According to RPBE on r²SCAN geometries, an extra Ga atom in amorphous Ta50C25N25 (relaxed from the largest voids, mean over sites) (remark: the same calculation in r2SCAN missed its lab check; a learned potential made the glass; the glass settled further at some sites; single hops understate the barrier to diffusion) has a smallest single-jump activation barrier of 2.12 eV and a solution energy at the easiest hop's saddle against bulk Ga of 3.04 eV.
At the rev-vdW-DF2 level, the reaction Ni(CH2CHCH2)(Cp)* → Ni(CH2CHCH)(Cp)* + H* on Al/Ni-terminated NiAl(110) precovered with 2.1 CH3CH(CH2)CH3 per nm² (0.94 nm² surface supercell) shows a C-H bond length in the transition state (breaking bond) of 1.65 Å, an imaginary frequency of the transition state (magnitude, rigid slab) of 636 cm^-1, a net QTAIM charge on the adsorbate in the transition state of -0.24 e and an E<sub>ZPE</sub>(TS) − E<sub>ZPE</sub>(IS) of -0.19 eV.
At the r2SCAN meta-GGA level, B on Al's site next to Hf on Al's site in wurtzite AlN (P63mc) (charge +1, atom: Hf with 5 N at 2.02 to 2.87 Å, part of the defect) shows a ground-state q<sub>Bader</sub>(Hf) of 2.24 e.
According to PBEsol on HSE06 geometries, Ta on Hf's site next to Y on Hf's site in HfO2 (Pca21) (charge +1, spin 1/2, about C1 symmetry, nucleus: Hf with 7 O at 2.03 to 2.28 Å, 4.53 Å from the atom with the most spin) (remark: the electron may be partly the host's own; the isotropic part lacks core polarization) has a Hf-177 isotropic HFCC of 0.71 MHz and an axial part (A∥ − A<sub>iso</sub>)/2 of the ¹⁷⁷Hf hyperfine tensor of 2.00 MHz.